Computed values

surface reaction Hf(NH)I2* + H* ⟶ Hf(NH)I* + HI* on the Hf/N-terminated HfN(100) slab / rev-vdW-DF2 (remark: the saddle is mainly another motion than the bond's breaking; a reactant or product has no intact minimum) / Hf-I distance in the transition state (breaking bond) 5.29 Å / I-H distance in the transition state (forming bond) 1.68 Å / magnitude of the transition state's imaginary frequency (rigid slab) 170 cm-1 / net Bader charge on the adsorbate in the transition state -0.58 e / zero-point correction to the forward barrier -0.05 eV